## ferroelectric orthorhombic HfO2, F(O)–Sr(Hf)
PBE0 results
binding energy (positive if they attract) (F_O(+1) + Sr_Hf(-2) → F_O–Sr_Hf(-1)): 0.86 eV
binding energy (positive if they attract) (F_O(-1) + Sr_Hf(-2) → F_O–Sr_Hf(-3)): 0.41 eV